DFT results

amorphous HfO₂ with 6.7 OH/nm², reaction O-H* + ZnEt2 → O-ZnEt* + C2H6 (ZnEt2 = diethylzinc) at a full inhibitor layer of aniline (bound by aniline + OH* → C6H6N* + H2O; 4.2 per nm²), less one molecule per cell,, supercell area of 1.19 nm²; r²SCAN+rVV10 (remark: not checked against measurements; one patch of a glass that a learned potential made); energy of the transition state with respect to the separated reactants -0.24 eV; ΔE‡ (from the adsorbed state) 0.56 eV; ΔETS, inhibited minus uninhibited surface, each at its best site 0.21 eV; energy of the adsorbed products relative to the separated reactants -1.80 eV; reaction energy between isolated reactants and isolated products -1.73 eV
amorphous SiO₂ with 4.1 OH/nm², reaction O-H* + HfCl4 → O-HfCl3* + HCl at a full inhibitor layer of (dimethylamino)dimethyl(octyl)silane (bound by SiMe2(nOct)(NMe2) + H* → SiC10H23* + C2H7N; 2.8 per nm²), less one molecule per cell,, supercell area of 1.45 nm²; HSE06-D3(BJ)//r²SCAN+rVV10 (remark: not checked against measurements; an unconfirmed saddle; one patch of a glass that a learned potential made; the reference layer relaxed to a lower form; the slab has a lower form); energy of the transition state with respect to the separated reactants -0.15 eV; ΔE‡ (from the adsorbed state) 0.92 eV; ΔETS, inhibited minus uninhibited surface, each at its best site 0.58 eV
Ru(101̄0) (clean surface), reaction RuO4 → RuO3* + O*, supercell area of 0.92 nm²; r²SCAN+rVV10 (remark: this method missed its lab check on barriers; a higher saddle may lie on the way; other bonds change too; r2SCAN+rVV10's magnetism here may be an artefact); energy of the transition state with respect to the separated reactants -7.16 eV
Cu(111) (clean surface), reaction Co(CO)3(NO) → Co(CO)2(NO)* + CO* at a full inhibitor layer of butanethiol (bound by BuSH → C4H9S* + ½ H2; 6.1 per nm²), supercell area of 1.48 nm²; optB88-vdW//r²SCAN+rVV10 (remark: not checked against measurements; from a constrained structure, not a true saddle; the inhibitors move aside, over an unknown barrier); energy of the transition state with respect to the separated reactants 3.53 eV; ΔE‡ (from the adsorbed state) 3.97 eV; ΔETS, inhibited minus uninhibited surface, each at its best site 3.96 eV
W(110) (clean surface), reaction AlMe2(OiPr) → AlC4H10O* + CH3* (AlMe2(OiPr) = isopropoxodimethylaluminium) at a full inhibitor layer of aniline (bound by aniline → C6H6N* + ½ H2; 2.7 per nm²), less one molecule per cell,, supercell area of 1.48 nm²; r²SCAN+rVV10 (remark: not checked against measurements); energy of the transition state with respect to the separated reactants -2.09 eV; ΔE‡ (from the adsorbed state) 0.09 eV; ΔETS, inhibited minus uninhibited surface, each at its best site 0.89 eV; energy of the adsorbed products relative to the separated reactants -2.44 eV